At the PBEsol on r2SCAN+rVV10 geometries level, perovskite CaTiO3 with 1 Na for Ca and 1 Nb for Ti in 8 formula units (one quasi-random cell, stress-free, space group P1, pseudocubic axes a ≤ b ≤ c) (remark: this method missed its lab check) shows an electronic contribution to the permittivity along a of 6.15, a high-frequency dielectric constant along b of 6.10 and an optical-frequency dielectric constant for E ∥ c of 6.03. At the HSE06//r2SCAN+rVV10 level, tetragonal SrTiO$_3$(001) in a reconstructed, hydroxylated SrO-terminated form with OH shared between two Sr and lattice OH, after adsorption of 6.6 HCl nm⁻² (1.21 nm² cell) (remark: a rebuilt layer, which a real surface needn't reach) shows a valence band maximum of the slab's upper half relative to vacuum of -7.46 eV and a LUMO energy of the top half of the slab with respect to the vacuum level of -3.84 eV. At the HSE06 on r2SCAN geometries level, an In atom (bonded to 5 O and 1 H; to 6 O without the defect; 1.88 Å from the defect) at an O vacancy with two H 3.6 and 3.9 Å away (charge +2; as one H on metal and a hydroxyl; the missing O was bonded to 1 In and 3 Zn; the metals nearest to the vacant site are Zn at 1.7 Å, Zn at 2.2 Å, Zn at 2.2 Å, In at 2.5 Å and Zn at 3.0 Å) in amorphous InGaZnO_x (In/Ga/Zn molar ratio 2/1/3) (remark: such values missed their lab check, which had only other elements; a learned potential made the glass) shows a quadrupole coupling constant C_Q of ¹¹⁵In of -80 MHz. According to rev-vdW-DF2, the conversion of adsorbed Hf(NH$_2$)I$_3$ and adsorbed hydrogen into adsorbed Hf(NH$_2$)I$_2$ and adsorbed HI on Hf/N-terminated HfN(100) (remark: this method missed its lab check; freeing the products takes more than this barrier; a reactant or product has no intact minimum) has an energy barrier measured from the isolated adsorbed reactants of 2.72 eV. According to rev-vdW-DF2, solid Fe(C8H13O3)3 (C8H13O3 has SMILES CC([O-])=CC(=O)OC(C)(C)C) (molecular crystal, space group P21/c, 4 formula units per primitive cell) (remark: this method missed its lab check on differences between like compounds; this functional's sublimation energies depend on the pseudopotentials) has a ΔE$_{sub}$ (static, no vibrations) of 162.3 kJ mol⁻¹, a heat of sublimation at 298 K (approximated as static energy − 2RT) of 157.3 kJ mol⁻¹, an energy cost of breaking up the lattice into free molecules without geometry relaxation of 173.9 kJ mol⁻¹ and an energy change upon gas-phase geometry optimization of a molecule extracted from the crystal of -11.6 kJ mol⁻¹. According to r²SCAN, a complex of substitutional Ga and a Mn interstitial (Ga$_{\mathrm{Si}}$–Mn$_{\mathrm{i}}$) in diamond cubic Si (net spin 5 μB at charge +1 and 4 μB at charge 0) (remark: such values missed their lab check) has an energy released on relaxing charge state +1 from the equilibrium geometry of charge state 0 to its own of 0.07 eV, a Huang–Rhys factor on the q = +1 potential energy surface, starting from the q = 0 structure of 2.9, an effective phonon energy ħΩ in charge state +1, along the +1/0 configuration coordinate of 23 meV, an energy released on relaxing charge state 0 from the equilibrium geometry of charge state +1 to its own of 0.06 eV, a Huang–Rhys factor on the q = 0 potential energy surface, starting from the q = +1 structure of 2.6 and an effective phonon energy ħΩ in charge state 0, along the +1/0 configuration coordinate of 23 meV. According to HSE06 ΔSCF, the mean line of the regular O atoms inside the amorphous HfO2 in a stack of HfO$_2$/SiO$_2$ on strained Si$_{0.5}$Ge$_{0.5}$(001) with the in-plane lattice constant of Si (remark: one small model of the interface; the alloy is an ordered stand-in; includes this model's interface dipole) has an O 1s line position on the binding-energy scale (Si$_{0.5}$Ge$_{0.5}$ VBM at zero, calibrated to one measured line) of 531.11 eV. According to r²SCAN, ZnTe (F-43m) with Cl on 6.25% of the Te sites (1.1×10²¹ cm⁻³) (periodic array of neutral dopants, at the undoped r2SCAN+rVV10 lattice, no spin-orbit coupling) (remark: the same calculation in HSE06 missed its lab check) has a calculated band-gap change ΔE$_g$ for jellium electron doping of the pure host to the same carrier concentration of -0.015 eV.